Computed values

Formula; Space group; Case; Method; Remark; ΔE_sub [eV]
scandium zinc silicide Sc3Zn4Si2; P31m, #157; In(Si) defect, 1 in every 6 substituted; MACE-MPA-0 (machine-learned potential); -; 1.23
ordered HfS0.5Se1.5; P2/m, #10; P(S) defect, 1 in every 4 substituted; r2SCAN+D3(BJ)-ATM; -; 2.74
intermetallic CaRhZn; C2/m, #12; Cd(Zn) defect, 1 in every 12 substituted; r2SCAN+D3(BJ); doubtful: it includes the strain energy of another functional's geometry; 0.40
Hf4SiN2; Cmcm, #63; Ge(Si) defect, 1 in every 4 substituted; rev-vdW-DF2; doubtful: it includes the strain energy of another functional's geometry; 0.41
manganese aluminum silicide Mn3Al9Si; P63/mmc, #194; Mg(Mn) defect, 1 in every 6 substituted; r2SCAN+rVV10; -; 2.38
ordered In0.8Al0.2Sb; F222, #22; Mg(In) defect (site 2 of 2), 1 in every 12 substituted; GGA-PBEsol; -; 0.11
Ge2As2Te5; P-3m1, #164; Be(As) defect, 1 in every 8 substituted; r2SCAN meta-GGA; doubtful: it includes the strain energy of another functional's geometry; -0.27
pyrochlore-type In2Si2O7; -; Zn(In) defect, 1 in every 8 substituted; GGA-PBEsol; -; 1.61